Relaxed structures from a DFT study of these cases:
- the reaction Ti(acnac)2* + Hacnac(g) → Ti(acnac)3* + H* (on O) (acnac = 4-iminopent-2-en-2-olate) at a top Ti atom (originally bonded to 5 O) on bare rutile TiO2(110)
- a top Ti atom (originally bonded to 5 O) carrying 2 acnac (the surface has 2 H on its O atoms; acnac = 4-iminopent-2-en-2-olate) on bare rutile TiO2(110)
- a top Ti atom (originally bonded to 5 O) carrying 3 acnac (the surface has 3 H on its O atoms; acnac = 4-iminopent-2-en-2-olate) on bare rutile TiO2(110)

They can include metastable forms and reference structures, such as a clean host or a free molecule. Learned potentials proposed many of the starting structures, and made any amorphous part.

A slab (C15H39N3O81Ti36), relaxed in r2SCAN+rVV10 with the first 54 atoms held:
174
Lattice="10.9719 0 0 3.3121 10.4601 0 0 0 30" pbc="T T F"
H 0.693 0.504 6
H 3.074 2.247 6
H 5.455 3.991 6
H 7.835 5.734 6
H 10.216 7.477 6
H 12.597 9.221 6
H 6.201 1.511 6.433
O 2.484 1.582 6.391
O 4.865 3.325 6.391
H 8.581 3.255 6.433
H 10.962 4.998 6.433
O 7.245 5.068 6.391
H 2.371 6.741 6.433
O 9.626 6.812 6.391
H 4.751 8.485 6.433
O 12.007 8.555 6.391
H 7.132 10.228 6.433
O 3.415 10.299 6.391
O 6.676 0.872 7.001
O 9.057 2.615 7.001
O 11.438 4.358 7.001
O 2.846 6.102 7.001
O 5.227 7.845 7.001
O 7.608 9.588 7.001
Ti 0 0 8.27
Ti 5.486 0 8.27
O 9.032 0.152 8.27
O 4.321 1.591 8.27
Ti 2.381 1.743 8.27
Ti 7.867 1.743 8.27
O 11.413 1.895 8.27
O 6.701 3.335 8.27
Ti 4.761 3.487 8.27
Ti 10.247 3.487 8.27
O 2.821 3.639 8.27
O 9.082 5.078 8.27
Ti 1.656 5.23 8.27
Ti 7.142 5.23 8.27
O 5.202 5.382 8.27
O 11.463 6.821 8.27
Ti 4.037 6.973 8.27
Ti 9.523 6.973 8.27
O 7.583 7.125 8.27
O 2.871 8.565 8.27
Ti 6.417 8.717 8.27
Ti 11.903 8.717 8.27
O 9.963 8.869 8.27
O 5.252 10.308 8.27
O 6.676 0.872 9.538
O 9.057 2.615 9.538
O 11.438 4.358 9.538
O 2.846 6.102 9.538
O 5.227 7.845 9.538
O 7.608 9.588 9.538
O 2.4 1.738 10.277
O 4.779 3.475 10.271
O 7.18 5.234 10.299
O 9.531 6.958 10.32
O 11.899 8.69 10.287
O 3.339 10.449 10.267
Ti 5.93 4.336 11.391
Ti 13.132 9.592 11.365
O 8.645 0.718 11.509
O 10.998 2.458 11.536
Ti 9.061 2.613 11.547
O 7.135 2.765 11.529
O 2.418 4.206 11.547
O 4.801 5.938 11.539
Ti 10.687 7.813 11.54
O 3.292 7.995 11.542
O 9.569 9.423 11.544
Ti 1.276 0.923 11.571
Ti 6.689 0.854 11.583
O 4.771 1.019 11.551
Ti 3.517 2.562 11.599
Ti 11.449 4.356 11.596
O 9.513 4.508 11.564
Ti 2.863 6.093 11.633
Ti 8.344 6.122 11.555
O 11.883 6.245 11.561
O 7.189 7.68 11.568
Ti 7.603 9.589 11.607
O 5.679 9.728 11.552
Ti 5.223 7.842 11.673
O 10.944 0.006 12.797
O 2.394 1.73 12.766
O 4.789 3.487 12.802
O 7.148 5.196 12.831
O 11.929 8.717 12.806
O 9.555 6.962 12.886
O 6.765 0.869 13.509
O 9.055 2.623 13.538
O 2.864 6.113 13.534
O 5.214 7.837 13.536
O 7.62 9.599 13.517
O 11.477 4.323 13.551
Ti 10.935 0.046 14.59
Ti 4.72 3.409 14.619
Ti 7.115 5.242 14.629
Ti 11.898 8.708 14.587
Ti 7.824 1.81 14.745
Ti 10.394 3.415 14.815
O 7.592 7.072 14.833
H 2.335 0.644 14.889
Ti 1.857 5.163 14.899
Ti 9.593 6.861 14.873
O 10.05 8.891 14.949
Ti 8.701 10.435 14.872
O 9.025 0.112 14.998
O 4.612 1.633 14.974
O 11.207 1.803 15.015
O 6.745 3.343 14.971
O 2.99 3.76 15.006
O 9.084 5.077 14.973
O 5.278 5.347 14.992
O 11.473 6.86 14.987
Ti 4.061 7.02 15.02
O 2.857 8.618 14.987
Ti 6.448 8.65 14.96
O 5.188 10.249 14.954
O 7.608 9.578 16.047
O 9.028 2.624 16.128
O 11.49 4.332 16.138
O 2.857 6.154 16.099
O 5.275 7.835 16.112
O 6.766 0.826 16.19
H 7.359 0.144 16.522
H 9.517 2.068 16.748
N 9.204 7.32 16.999
H 9.489 8.294 17.055
H 13.783 10.45 17.323
H 5.006 1.904 17.379
H 12.603 6.535 17.455
H 4.39 9.627 17.48
H 3.043 0.541 17.671
H 4.968 3.657 17.705
C 8.21 7.109 17.806
C 1.079 1.277 17.95
C 2.439 1.417 17.868
H 12.39 8.665 17.856
C 3.741 10.395 17.901
C 3.088 2.667 17.999
C 4.58 2.681 18.011
H 7.392 2.755 17.965
Ti 11.378 4.221 18.041
O 9.555 4.607 17.956
C 7.577 5.833 18.01
O 11.236 2.279 18.114
N 2.436 3.79 18.161
H 3.052 4.596 18.189
C 8.29 4.675 18.192
N 12.022 6.179 18.219
H 6.559 5.853 18.378
H 6.606 8.37 18.369
H 8.182 9.156 18.498
C 7.652 8.217 18.653
C 7.676 3.438 18.771
C 11.855 8.529 18.797
H 10.914 9.087 18.767
H 3.452 10.103 18.915
H 4.921 2.496 19.034
C 11.579 7.075 19.055
H 8.42 2.933 19.39
H 6.798 3.675 19.366
H 12.45 8.96 19.604
H 7.675 7.934 19.708
O 11.166 4.42 20.01
C 10.863 6.739 20.23
C 10.745 5.437 20.678
H 10.511 7.542 20.864
H 9.266 4.481 21.867
C 10.138 5.123 22.011
H 9.84 6.02 22.55
H 10.854 4.558 22.611

A slab (C15H39N3O81Ti36), relaxed in r2SCAN+rVV10 with the first 54 atoms held:
174
Lattice="10.9719 0 0 3.3121 10.4601 0 0 0 30" pbc="T T F"
H 0.693 0.504 6
H 3.074 2.247 6
H 5.455 3.991 6
H 7.835 5.734 6
H 10.216 7.477 6
H 12.597 9.221 6
H 6.201 1.511 6.433
O 2.484 1.582 6.391
O 4.865 3.325 6.391
H 8.581 3.255 6.433
H 10.962 4.998 6.433
O 7.245 5.068 6.391
H 2.371 6.741 6.433
O 9.626 6.812 6.391
H 4.751 8.485 6.433
O 12.007 8.555 6.391
H 7.132 10.228 6.433
O 3.415 10.299 6.391
O 6.676 0.872 7.001
O 9.057 2.615 7.001
O 11.438 4.358 7.001
O 2.846 6.102 7.001
O 5.227 7.845 7.001
O 7.608 9.588 7.001
Ti 0 0 8.27
Ti 5.486 0 8.27
O 9.032 0.152 8.27
O 4.321 1.591 8.27
Ti 2.381 1.743 8.27
Ti 7.867 1.743 8.27
O 11.413 1.895 8.27
O 6.701 3.335 8.27
Ti 4.761 3.487 8.27
Ti 10.247 3.487 8.27
O 2.821 3.639 8.27
O 9.082 5.078 8.27
Ti 1.656 5.23 8.27
Ti 7.142 5.23 8.27
O 5.202 5.382 8.27
O 11.463 6.821 8.27
Ti 4.037 6.973 8.27
Ti 9.523 6.973 8.27
O 7.583 7.125 8.27
O 2.871 8.565 8.27
Ti 6.417 8.717 8.27
Ti 11.903 8.717 8.27
O 9.963 8.869 8.27
O 5.252 10.308 8.27
O 6.676 0.872 9.538
O 9.057 2.615 9.538
O 11.438 4.358 9.538
O 2.846 6.102 9.538
O 5.227 7.845 9.538
O 7.608 9.588 9.538
O 2.399 1.74 10.277
O 4.781 3.471 10.27
O 7.182 5.235 10.293
O 9.54 6.964 10.315
O 11.906 8.695 10.289
O 3.339 10.454 10.27
Ti 5.936 4.347 11.376
Ti 13.141 9.605 11.378
O 8.637 0.712 11.53
O 4.758 1.017 11.548
O 11.005 2.459 11.544
O 7.128 2.764 11.535
O 2.418 4.209 11.539
O 4.794 5.93 11.522
Ti 8.366 6.119 11.549
Ti 10.682 7.849 11.529
O 3.291 7.988 11.541
Ti 1.274 0.919 11.594
Ti 6.674 0.881 11.621
Ti 3.505 2.568 11.577
Ti 9.061 2.597 11.591
Ti 11.444 4.359 11.59
O 9.518 4.515 11.557
Ti 2.846 6.105 11.584
O 11.887 6.244 11.564
O 7.194 7.682 11.556
O 9.566 9.421 11.555
Ti 7.595 9.592 11.594
O 5.682 9.724 11.552
Ti 5.236 7.824 11.67
O 2.402 1.737 12.769
O 4.777 3.516 12.802
O 7.149 5.209 12.821
O 11.941 8.71 12.801
O 3.318 10.45 12.801
O 9.548 6.955 12.876
O 6.696 0.874 13.52
O 9.049 2.633 13.518
O 2.867 6.097 13.542
O 5.221 7.795 13.523
O 7.6 9.593 13.532
O 11.479 4.321 13.565
Ti 0.082 0.037 14.616
Ti 4.745 3.529 14.599
Ti 7.149 5.241 14.616
Ti 11.919 8.725 14.579
Ti 10.305 3.348 14.731
H 3.461 1.46 14.859
Ti 7.743 1.672 14.927
Ti 1.773 5.11 14.94
O 9.077 5.063 14.95
Ti 9.589 6.851 14.852
Ti 3.926 6.978 14.897
O 7.577 7.051 14.913
Ti 6.42 8.804 14.864
O 10.029 8.851 14.881
O 9.031 0.088 14.962
O 4.415 1.623 14.967
O 11.205 1.81 15.019
O 6.676 3.348 14.972
O 2.997 3.774 15.038
O 5.262 5.374 14.99
O 11.472 6.851 14.969
O 2.853 8.573 14.974
O 5.125 10.079 14.996
Ti 8.816 10.356 14.96
O 6.687 0.822 16.089
O 8.981 2.645 16.108
O 2.834 6.146 16.081
O 7.623 9.55 16.056
O 11.458 4.322 16.18
O 5.268 7.757 16.214
H 5.794 7.03 16.572
H 9.45 2.201 16.839
N 9.453 7.326 17.009
H 9.936 8.218 17.093
H 12.895 10.406 17.314
H 4.309 0.665 17.607
H 12.711 6.181 17.637
H 7.306 2.939 17.811
H 3.237 9.301 17.789
H 4.678 2.374 17.891
H 2.98 3.726 17.945
C 8.504 7.247 17.884
O 10.735 2.092 18.038
N 2.205 3.079 18.048
Ti 11.273 3.987 18.019
C 13.686 10.221 18.045
C 0.339 0.926 18.096
C 2.608 1.842 18.144
O 9.496 4.588 18.07
C 7.693 6.068 18.062
C 1.693 0.757 18.192
C 4.068 1.532 18.22
C 8.23 4.812 18.209
H 5.401 10.211 18.184
H 6.687 6.21 18.444
H 3.569 7.11 18.35
N 12.431 5.641 18.459
C 7.389 3.649 18.637
H 8.834 9.253 18.598
H 7.163 8.686 18.674
C 8.206 8.389 18.81
H 6.391 3.968 18.936
H 13.197 10.103 19.018
H 4.329 1.299 19.257
C 3.314 6.907 19.391
H 7.877 3.134 19.467
C 2.237 5.864 19.493
H 4.207 6.582 19.929
H 2.982 7.838 19.857
H 8.328 8.078 19.85
O 11.249 3.877 20.033
C 2.108 5.17 20.713
C 12.067 4.252 20.94
H 2.773 5.429 21.525
H 0.957 2.558 22.215
C 11.857 3.644 22.295
H 10.847 3.873 22.64
H 1.607 4.004 23.025

A slab (C15H39N3O81Ti36), relaxed in r2SCAN+rVV10 with the first 54 atoms held:
174
Lattice="10.9719 0 0 3.3121 10.4601 0 0 0 30" pbc="T T F"
H 0.693 0.504 6
H 3.074 2.247 6
H 5.455 3.991 6
H 7.835 5.734 6
H 10.216 7.477 6
H 12.597 9.221 6
H 6.201 1.511 6.433
O 2.484 1.582 6.391
O 4.865 3.325 6.391
H 8.581 3.255 6.433
H 10.962 4.998 6.433
O 7.245 5.068 6.391
H 2.371 6.741 6.433
O 9.626 6.812 6.391
H 4.751 8.485 6.433
O 12.007 8.555 6.391
H 7.132 10.228 6.433
O 3.415 10.299 6.391
O 6.676 0.872 7.001
O 9.057 2.615 7.001
O 11.438 4.358 7.001
O 2.846 6.102 7.001
O 5.227 7.845 7.001
O 7.608 9.588 7.001
Ti 0 0 8.27
Ti 5.486 0 8.27
O 9.032 0.152 8.27
O 4.321 1.591 8.27
Ti 2.381 1.743 8.27
Ti 7.867 1.743 8.27
O 11.413 1.895 8.27
O 6.701 3.335 8.27
Ti 4.761 3.487 8.27
Ti 10.247 3.487 8.27
O 2.821 3.639 8.27
O 9.082 5.078 8.27
Ti 1.656 5.23 8.27
Ti 7.142 5.23 8.27
O 5.202 5.382 8.27
O 11.463 6.821 8.27
Ti 4.037 6.973 8.27
Ti 9.523 6.973 8.27
O 7.583 7.125 8.27
O 2.871 8.565 8.27
Ti 6.417 8.717 8.27
Ti 11.903 8.717 8.27
O 9.963 8.869 8.27
O 5.252 10.308 8.27
O 6.676 0.872 9.538
O 9.057 2.615 9.538
O 11.438 4.358 9.538
O 2.846 6.102 9.538
O 5.227 7.845 9.538
O 7.608 9.588 9.538
O 2.394 1.74 10.275
O 4.782 3.479 10.268
O 7.18 5.237 10.296
O 9.536 6.97 10.32
O 11.905 8.7 10.294
O 3.332 10.458 10.272
Ti 5.939 4.356 11.38
Ti 13.137 9.61 11.383
O 8.629 0.714 11.539
Ti 6.678 0.884 11.545
O 4.763 1.022 11.541
O 7.121 2.761 11.532
O 2.417 4.21 11.541
O 4.798 5.939 11.536
Ti 10.694 7.837 11.538
O 3.294 7.997 11.533
O 5.677 9.725 11.545
Ti 1.276 0.916 11.598
O 10.999 2.459 11.551
Ti 3.509 2.571 11.563
Ti 9.061 2.609 11.635
Ti 11.452 4.354 11.569
O 9.513 4.515 11.554
Ti 8.374 6.118 11.559
O 11.88 6.247 11.554
O 7.183 7.677 11.558
Ti 5.229 7.834 11.607
O 9.572 9.428 11.553
Ti 7.607 9.583 11.631
Ti 2.845 6.112 11.651
O 2.408 1.738 12.765
O 4.783 3.504 12.796
O 7.154 5.199 12.831
O 11.937 8.712 12.819
O 3.315 10.451 12.804
O 9.554 6.954 12.882
O 6.696 0.873 13.526
O 9.032 2.647 13.534
O 11.468 4.335 13.546
O 2.837 6.122 13.537
O 5.202 7.823 13.52
O 7.614 9.587 13.517
Ti 0.091 0.034 14.619
Ti 4.745 3.506 14.59
Ti 7.136 5.251 14.628
Ti 11.946 8.719 14.603
H 3.451 1.431 14.67
Ti 10.341 3.385 14.748
Ti 6.279 8.698 14.847
Ti 8.898 10.387 14.787
O 4.378 1.592 14.925
Ti 1.805 5.151 14.9
O 5.248 5.356 14.949
Ti 9.563 6.857 14.874
O 7.587 7.08 14.856
O 9.989 8.861 14.904
O 9.018 0.102 14.999
Ti 7.774 1.693 14.961
O 11.184 1.82 15.009
O 6.686 3.355 14.994
O 3.002 3.785 14.991
O 9.063 5.068 14.977
O 11.457 6.879 15.012
Ti 4.026 6.984 15.038
O 2.837 8.593 14.991
O 5.152 10.162 14.984
O 6.642 0.84 16.052
O 11.47 4.336 16.122
O 2.832 6.132 16.115
O 5.266 7.788 16.093
O 7.572 9.646 16.121
O 9.013 2.628 16.161
H 7.063 10.383 16.486
H 9.542 2.108 16.784
N 9.244 7.341 17.008
H 9.571 8.302 17.074
H 4.977 1.822 17.416
H 13.777 10.374 17.386
H 12.578 6.508 17.506
H 4.354 9.536 17.67
C 8.276 7.142 17.846
H 4.974 3.538 17.867
H 3.061 4.503 17.935
O 11.206 2.219 18.039
H 7.42 2.774 18.046
Ti 11.374 4.172 17.995
O 9.562 4.596 17.987
H 12.368 8.614 18.029
C 3.69 10.324 18.029
C 1.038 1.203 18.078
C 3.078 2.571 18.12
C 4.572 2.554 18.118
N 2.442 3.709 18.072
C 7.617 5.879 18.061
H 2.993 0.422 18.249
C 2.402 1.326 18.171
C 8.301 4.705 18.24
N 12.025 6.108 18.268
H 6.603 5.923 18.439
H 6.718 8.409 18.509
H 8.314 9.181 18.557
C 7.778 8.249 18.732
C 7.663 3.488 18.836
C 11.858 8.422 18.972
H 10.912 8.971 18.98
H 3.33 10.063 19.028
H 4.935 2.281 19.113
C 11.604 6.956 19.165
H 6.76 3.741 19.385
H 8.381 3.009 19.505
H 7.856 7.957 19.781
H 12.461 8.819 19.791
O 11.23 4.246 19.997
C 10.931 6.552 20.344
C 10.838 5.227 20.73
H 10.602 7.319 21.032
H 9.412 4.21 21.935
C 10.288 4.848 22.072
H 11.03 4.256 22.612
H 10.013 5.717 22.666

A slab (C15H39N3O81Ti36), relaxed in r2SCAN+rVV10 with the first 54 atoms held:
174
Lattice="10.9719 0 0 3.3121 10.4601 0 0 0 30" pbc="T T F"
H 0.693 0.504 6
H 3.074 2.247 6
H 5.455 3.991 6
H 7.835 5.734 6
H 10.216 7.477 6
H 12.597 9.221 6
H 6.201 1.511 6.433
O 2.484 1.582 6.391
O 4.865 3.325 6.391
H 8.581 3.255 6.433
H 10.962 4.998 6.433
O 7.245 5.068 6.391
H 2.371 6.741 6.433
O 9.626 6.812 6.391
H 4.751 8.485 6.433
O 12.007 8.555 6.391
H 7.132 10.228 6.433
O 3.415 10.299 6.391
O 6.676 0.872 7.001
O 9.057 2.615 7.001
O 11.438 4.358 7.001
O 2.846 6.102 7.001
O 5.227 7.845 7.001
O 7.608 9.588 7.001
Ti 0 0 8.27
Ti 5.486 0 8.27
O 9.032 0.152 8.27
O 4.321 1.591 8.27
Ti 2.381 1.743 8.27
Ti 7.867 1.743 8.27
O 11.413 1.895 8.27
O 6.701 3.335 8.27
Ti 4.761 3.487 8.27
Ti 10.247 3.487 8.27
O 2.821 3.639 8.27
O 9.082 5.078 8.27
Ti 1.656 5.23 8.27
Ti 7.142 5.23 8.27
O 5.202 5.382 8.27
O 11.463 6.821 8.27
Ti 4.037 6.973 8.27
Ti 9.523 6.973 8.27
O 7.583 7.125 8.27
O 2.871 8.565 8.27
Ti 6.417 8.717 8.27
Ti 11.903 8.717 8.27
O 9.963 8.869 8.27
O 5.252 10.308 8.27
O 6.676 0.872 9.538
O 9.057 2.615 9.538
O 11.438 4.358 9.538
O 2.846 6.102 9.538
O 5.227 7.845 9.538
O 7.608 9.588 9.538
O 2.391 1.739 10.274
O 4.783 3.48 10.269
O 7.18 5.24 10.298
O 9.533 6.964 10.316
O 11.908 8.702 10.289
O 3.337 10.458 10.27
Ti 5.935 4.352 11.386
Ti 13.146 9.609 11.384
O 8.637 0.717 11.532
O 4.756 1.018 11.533
Ti 9.073 2.596 11.542
O 7.128 2.766 11.523
O 2.414 4.21 11.539
O 4.797 5.935 11.543
Ti 10.687 7.85 11.517
O 3.295 7.994 11.543
O 9.569 9.427 11.549
Ti 1.282 0.912 11.601
Ti 6.66 0.891 11.587
O 10.994 2.458 11.551
Ti 3.499 2.578 11.566
Ti 11.45 4.365 11.604
O 9.512 4.512 11.56
Ti 2.845 6.114 11.643
Ti 8.365 6.111 11.557
O 11.878 6.245 11.557
O 7.19 7.681 11.569
Ti 7.597 9.584 11.594
O 5.683 9.725 11.553
Ti 5.234 7.826 11.68
O 2.404 1.745 12.764
O 4.778 3.497 12.796
O 7.153 5.195 12.836
O 11.943 8.708 12.804
O 3.32 10.452 12.802
O 9.556 6.965 12.87
O 6.683 0.888 13.512
O 9.025 2.64 13.527
O 2.843 6.101 13.542
O 5.208 7.818 13.54
O 7.609 9.603 13.523
O 11.479 4.328 13.562
Ti 0.118 0.03 14.62
Ti 4.744 3.525 14.593
Ti 7.149 5.245 14.641
Ti 11.944 8.722 14.584
Ti 7.867 1.72 14.736
Ti 10.369 3.395 14.797
Ti 9.583 6.853 14.828
O 8.982 0.134 14.936
O 9.086 5.071 14.937
Ti 1.827 5.169 14.924
O 7.596 7.054 14.859
O 10.035 8.886 14.898
Ti 8.762 10.284 14.861
H 3.492 1.454 15.016
O 11.182 1.821 15.029
O 6.664 3.323 14.986
O 5.255 5.359 14.964
O 11.472 6.873 14.968
Ti 4.05 7.013 15.031
O 2.84 8.624 15.003
Ti 6.341 8.743 14.974
O 5.159 10.176 14.969
O 4.45 1.622 15.054
O 3.001 3.779 15.051
O 8.961 2.671 16.085
O 2.83 6.164 16.111
O 5.254 7.791 16.136
O 7.631 9.553 16.053
O 6.707 0.834 16.168
O 11.445 4.326 16.188
H 6.171 1.513 16.593
H 9.416 2.176 16.793
N 9.396 7.301 16.977
H 9.842 8.203 17.125
H 12.685 10.409 17.398
H 4.142 0.535 17.6
H 12.717 6.111 17.655
H 2.918 3.544 17.843
C 7.607 5.931 17.829
C 8.387 7.149 17.765
H 7.58 2.693 17.949
O 10.61 2.065 18.045
N 2.119 2.939 18.003
Ti 11.237 3.945 18.033
H 6.541 6.036 17.999
H 2.955 9.261 17.956
H 4.548 2.188 18.149
O 9.482 4.575 18.143
C 8.189 4.729 18.12
C 11.127 0.879 18.181
C 2.461 1.699 18.208
C 13.447 10.217 18.159
C 1.499 0.66 18.325
C 3.903 1.323 18.317
H 3.621 6.998 18.334
H 5.164 10.101 18.408
H 6.308 3.795 18.543
N 12.456 5.551 18.471
H 6.935 8.496 18.487
C 7.372 3.56 18.576
H 8.591 9.109 18.631
C 7.967 8.221 18.722
H 12.93 10.167 19.123
H 4.102 0.933 19.32
C 3.375 6.787 19.376
C 2.3 5.742 19.483
H 7.653 3.304 19.6
H 7.987 7.845 19.748
H 4.275 6.462 19.901
H 3.042 7.713 19.852
O 11.298 3.775 20.036
C 2.205 5.013 20.686
C 12.16 4.104 20.922
H 2.904 5.237 21.48
H 1.068 2.367 22.14
C 11.993 3.451 22.261
H 11.002 3.685 22.655
H 1.779 3.772 22.973
